Computed values

According to B1WC, silver aluminium selenide (AgAlSe2) (P-4m2) has a calculated VBM–CBM gap of 1.77 eV. In the lab, AgAlSe2 (chalcopyrite, I-42d) shows a band gap of 2.55 eV.